When a neutral Al-on-Co antisite (next to 12 Co) in Co7Al (space group Fm-3m) (32-atom cell, Al-rich) is calculated with DFT-HSE06 (remark: doubtful: it includes the strain energy of another functional's geometry), the formation energy is -1.47 eV.
When Se<sub>Cl</sub> (site 2 of 2) in ordered CsCl<sub>0.75</sub>Br<sub>0.25</sub> (space group Cmmm, orthorhombic) (1 in every 12 substituted) is calculated with DFT-r2SCAN, the substitution energy E<sub>sub</sub> is 3.22 eV.